Computed values

[WC] AgInSn [F4̄3m]: atomic volume = 25.1 Å3/atom
[MS-PBEl] Zr₆C [P3̄1m]: atomic volume = 21.2 Å3/atom
[r2SCAN] Cs₃OsS₄ [I4/mmm]: atomic volume = 33.6 Å3/atom
[LDA+U] ScFeO3 [P4mm]: atomic volume = 11.6 Å3/atom
[r2SCAN] CsVN₂ [Fd3̄m], +1% strain applied along the [110] axis: atomic volume = 18.1 Å3/atom
[LDA] CrZn [P4/nmm], magnetic ordering: 90° spiral: atomic volume = 12.1 Å3/atom
[PET-OMAD-S (machine-learned potential)] In2AlGaS4 [P1]: atomic volume = 23.6 Å3/atom
[MACE-MPA-0 (machine-learned potential)] NaMnVF₆ [P312]: atomic volume = 14.7 Å3/atom
[PBEsol] ordered Mg₀.₅Cd₀.₅S [P4/mmm], under 3 GPa: atomic volume = 18.1 Å3/atom
[mBEEF] LaYSc₂O₆ [P4/mmm]: atomic volume = 13.1 Å3/atom
[r2SCAN] Sc₂ZrAs₃ [I4/mmm]: atomic volume = 20.4 Å3/atom
[PBEsol+D3] AgCd₂InSe₄ [Cm]: atomic volume = 26.5 Å3/atom